Computed values

antiperovskite Ca3SnO (Pm-3m), Sb substituting for Sn, 1 in 8 by GGA-PBEsol => theoretical gap between filled and empty levels 0.000 eV
Ga2SeTe2 (Cc), P_Se center, 1-in-6 replacement by GGA-PBEsol => theoretical gap between filled and empty levels 0.000 eV
LaCuW2O8 (P-1), F_O center (site 7 of 8), 1-in-16 replacement by r²SCAN => theoretical gap between filled and empty levels 0.637 eV
WMo2Se6, Mo_Se^0 center (next to 2 Mo and 1 W) in a sheet, 27 atoms per supercell by HSE => theoretical gap between filled and empty levels 1.306 eV, net spin moment of the cell 2 μB, largest spin moment on one atom 1.992 μB